a free-standing (001) film of 6 cation layers cut from α-PbO2-type (Pbcn) TiO2 (indexed on a 4.5 × 5.5 × 4.9 Å cell, 2×1 cell, with 2 HF taken up on each face per 50 Å² cell) was studied in LDA on r²SCAN+rVV10 geometries (remark: not checked against measurements), where its surface energy (mean of both faces, relative to the crystal and free HF at 0 K) equals 0.11 J/m2 and its energy change from the bare film (per HF taken up, negative if favorable) equals -2.075 eV.